Simulation summary

Q: What does optB88-vdW on rev-vdW-DF2 geometries give for an ordered monolayer of the alkyne C6H10 (R-C≡CH → RCC* + ½ H2, R = butyl) on clean Cu(111) (coverage 3.64 molecules nm⁻², 1 per surface cell) (remark: not checked against measurements)?
A: The reaction energy per molecule (from the uncoated surface and the gas, negative if favourable) is -1.05 eV.

Q: What does r2SCAN+rVV10 on rev-vdW-DF2 geometries give for an ordered monolayer of the thiol C6H6S (R-SH → RS* + H*, R = phenyl, H* on a surface anion) on clean monoclinic HfO2(001) (coverage 3.79 molecules nm⁻², 2 per surface cell) (remark: not checked against measurements)?
A: The reaction energy per molecule (from the uncoated surface and the gas, negative if favourable) is -1.95 eV.